Computed values

## Sc2Pt4AlGe (010) surface (space group Amm2), 3.5 Å film
optB88-vdW results
remark: doubtful
density of states N(E) averaged over approximately EF ± 0.2 eV: 0.496 states/eV per atom